formula & system & functional & closest bonding distance of adsorbate C to surface Re [Å] & closest bonding distance of adsorbate N to surface Re [Å] & largest Δr(C–C) upon adsorption [Å] & largest Δr(C–N) upon adsorption [Å] & largest Δr(C–H) upon adsorption [Å] \\
\hline
py adsorbed on a clean rhenium (0001) surface (py = pyridine) & molecular adsorbate, areal density 0.95 nm⁻² & r2SCAN+rVV10 & 2.20 & 2.11 & 0.059 & 0.053 & 0.014 \\